Simulation summary

At the r2SCAN+U level, CrTbTeO<sub>6</sub> (P-31c, No. 163) shows a mean spins with what they induce (Cr) of 3 μB.
According to r2SCAN meta-GGA, Fe<sub>2</sub>YP<sub>2</sub> (I4/mmm, No. 139) (remark: With all its spins parallel, the crystal lies 7.1 meV per spin above this order in r2SCAN, which is far less than in the model. So its spins don't follow the model, and none of these values can be relied on) has a mean spins with what they induce (Fe) of 0.79 μB.
According to r2SCAN meta-GGA, NiCoSc<sub>2</sub> (Fm-3m, No. 225) has a mean spins with what they induce (Co) of 1.04 μB.
According to r2SCAN meta-GGA, Pt<sub>2</sub>VMg (P4/mmm, No. 123) has a mean spins with what they induce (V) of 1.7 μB.
At the r2SCAN meta-GGA level, FeN<sub>2</sub>H<sub>4</sub>PO<sub>4</sub> (Pccn, No. 56) shows a mean spins with what they induce (Fe) of 5 μB.
At the r2SCAN+rVV10 level, C2H8Cl2CoN4S2 (Cc) shows a mean spins with what they induce (Co) of 3 μB.
According to r2SCAN+U, KBaMnO4 (Pnma) has a mean spins with what they induce (Mn) of 2 μB.
At the r2SCAN meta-GGA level, Ga<sub>4</sub>Ti<sub>2</sub>La (I4/mmm, No. 139) shows a mean spins with what they induce (Ti) of 1.26 μB.